Simulation summary

r2SCAN-D4//ωB97X-D3(BJ) run on gaseous V(OiPr)2, name: diisopropoxovanadium (remark: not checked against measurements) finished: vertical IP = 7.07 eV, adiabatic ionisation energy = 6.92 eV, vertical electron affinity = 0.12 eV, adiabatic EA = 0.15 eV, anion VDE = 0.17 eV
B2GP-PLYP-D3(BJ)//ωB97X-D3(BJ) run on gaseous Ru(OH)2, name: dihydroxoruthenium (remark: not checked against measurements) finished: vertical IP = 9.11 eV, vertical electron affinity = 1.42 eV, adiabatic EA = 1.58 eV, anion VDE = 1.70 eV
ωB97M-V//ωB97X-D3(BJ) run on gaseous MoPhF5, name: pentafluoro(phenyl)molybdenum (remark: not checked against measurements) finished: vertical IP = 9.80 eV, ionization energy (adiabatic, cation rearranged) = 7.89 eV, vertical electron affinity = 3.37 eV, adiabatic EA = 3.97 eV
r2SCAN-D4//ωB97X-D3(BJ) run on gaseous SnCl2(NHMe2), name: dichloro(dimethylamine)tin (remark: not checked against measurements) finished: vertical IP = 8.72 eV, adiabatic ionisation energy = 8.35 eV, adiabatic EA = 0.78 eV, anion VDE = 2.07 eV
CCSD(T)//ωB97X-D3(BJ) run on gaseous CoCl(NH2), name: amidochlorocobalt (remark: not checked against measurements) finished: vertical IP = 9.43 eV, vertical electron affinity = 1.70 eV, adiabatic EA = 1.74 eV, anion VDE = 1.91 eV
r2SCAN-D4//ωB97X-D3(BJ) run on gaseous Ti(OtBu)3, name: tris(tert-butoxo)titanium (remark: not checked against measurements) finished: vertical IP = 6.24 eV, adiabatic ionisation energy = 5.96 eV, vertical electron affinity = 0.00 eV, adiabatic EA = 0.06 eV, anion VDE = 0.17 eV
ωB97M-V//ωB97X-D3(BJ) run on gaseous Ru(PhEt)(C4H6), name: (butadiene)(ethylbenzene)ruthenium (remark: not checked against measurements) finished: vertical IP = 6.74 eV, adiabatic ionisation energy = 6.14 eV
B2GP-PLYP-D3(BJ)//ωB97X-D3(BJ) run on gaseous Hf(NMe2)(OMe), name: (dimethylamido)(methoxo)hafnium (remark: not checked against measurements) finished: vertical IP = 6.18 eV, adiabatic ionisation energy = 5.85 eV
r2SCAN-D4//ωB97X-D3(BJ) run on gaseous PtHMe3, name: hydridotrimethylplatinum (remark: not checked against measurements) finished: vertical IP = 8.14 eV, adiabatic ionisation energy = 7.49 eV, vertical electron affinity = 0.47 eV, adiabatic EA = 1.50 eV, anion VDE = 2.41 eV
ωB97M-V//ωB97X-D3(BJ) run on gaseous LuBr, name: lutetium monobromide (remark: not checked against measurements) finished: vertical IP = 7.24 eV, adiabatic ionisation energy = 7.19 eV
B2GP-PLYP-D3(BJ)//ωB97X-D3(BJ) run on gaseous BOBr, name: bromooxoboron (remark: not checked against measurements) finished: vertical IP = 12.32 eV, adiabatic ionisation energy = 12.16 eV, adiabatic EA = 0.38 eV, anion VDE = 2.13 eV
CCSD(T)//ωB97X-D3(BJ) run on gaseous InH3(py), name: trihydrido(pyridine)indium (remark: not checked against measurements) finished: vertical IP = 9.28 eV, adiabatic ionization energy (AIE) with the cation as a loose complex of fragments = 7.49 eV, vertical electron affinity = 0.11 eV, adiabatic EA = 0.59 eV, anion VDE = 0.78 eV
r2SCAN-D4//ωB97X-D3(BJ) run on gaseous Ga(NH2)2, name: diamidogallium (remark: not checked against measurements) finished: vertical IP = 7.92 eV, adiabatic ionisation energy = 6.74 eV, vertical electron affinity = 0.92 eV, adiabatic EA = 1.35 eV, anion VDE = 1.66 eV
B2GP-PLYP-D3(BJ)//ωB97X-D3(BJ) run on gaseous IrCl2(OH), name: dichloro(hydroxo)iridium (remark: not checked against measurements; a ground state's spin is unsure; an electronic state is unsure) finished: vertical IP = 9.24 eV
B2GP-PLYP-D3(BJ)//ωB97X-D3(BJ) run on gaseous AlCl2(AsH3), name: (arsine)dichloroaluminium (remark: not checked against measurements) finished: vertical IP = 7.43 eV, adiabatic ionisation energy = 6.27 eV, vertical electron affinity = 1.09 eV, adiabatic EA with the anion optimized to a complex of weakly interacting fragments = 1.95 eV, vertical detachment energy of the anion (weakly bound fragments) = 2.80 eV
B2GP-PLYP-D3(BJ)//ωB97X-D3(BJ) run on gaseous GeMe3(CH2tBu), name: trimethyl(neopentyl)germane (remark: not checked against measurements) finished: vertical IP = 9.41 eV, adiabatic ionisation energy = 8.43 eV